Calculated properties

Compound, Space group, System, Method, Volume per atom [Å³/atom]
BiLuYO2, "Cmmm, orthorhombic", "SL with (m, n) = (1, 1)", r2SCAN, 19.7
CdAg2AuSc4, "R-3m, rhombohedral", -, optPBE-vdW, 20.6